Within PBE+D3(BJ), HfVS4 (space group C2/m) (spin-polarized, FM) is found to have a net magnetic moment of 0.17 μB per atom.
OsAl2 (space group Immm) was studied in r2SCAN, where its net magnetic moment equals 0.11 μB per atom.
Within r2SCAN, Sr2Lu2Mn4O11 (space group Cmmm) is found to have a net magnetic moment of 0.84 μB per atom.
A sheet of Cr2IBr5 (in-plane εxx = εyy = +1%) was studied in PBE, where its net magnetic moment equals 0.75 μB per atom.
Within LDA, Co2RuSi (space group Fm-3m) (in the Co2FeSi lattice) is found to have a net magnetic moment of 0.69 μB per atom.
NiCrO4 (space group Cmcm) (-0.8% biaxial strain in the (001) plane) was studied in LDA, where its net magnetic moment equals 0.25 μB per atom.
Within PBE, Mn3SnN (space group R-3m) (+2.4% biaxial strain in the (0001) plane) is found to have a net magnetic moment of 0.00 μB per atom. Experimentally, unstrained Mn3SnN (perovskite, Pm-3m) has a saturation moment per atom of 0.396 μB (ferromagnetic, per Mn atom).
Within r2SCAN, Cr2Nb2C3Si (space group P3m1) is found to have a net magnetic moment of 0.47 μB per atom.